Simulation summary

At the r2SCAN+U level, monoclinic GaV2O4 (P2/c) (remark: not an altermagnet) shows a transport spin polarization for the optimal current direction of 0.00 %, a largest altermagnetic band splitting of 0.00 eV and an average altermagnetic spin splitting of 0.000 eV.
According to r2SCAN, tetragonal Ba2Fe2Zn2As3P (P4mm) has a shear elastic modulus of 34 GPa and an elastic modulus of 86 GPa.
According to r2SCAN, Cr3Ni3Pd (Imm2) has a theoretical density of 8.42 g cm⁻³, a formation energy with respect to competing phases of 50 meV per atom, an E_coh of 4.07 eV atom⁻¹ and a N(E_F) of 1.04 per eV per atom.
At the r2SCAN level, orthorhombic SrFeAsO (Imm2) shows a V/N of 18 Å³ per atom.
According to r2SCAN, hexagonal Ti2Cr2GaC3 (P6_3/mmc) has a calculated energy gap of 0.0 eV.
According to r2SCAN, orthorhombic Ba2Y2S5 (Pmc2_1) has a calculated smallest valence-to-conduction band separation at the same k-point of 1.95 eV.
According to r2SCAN+D4, triclinic CNF5 (P1) has a heat of formation of -1.2 eV atom⁻¹.
At the r2SCAN level, trigonal Pt2Au2ZrO5 (P-3m1) shows a V/N of 14 Å³ per atom.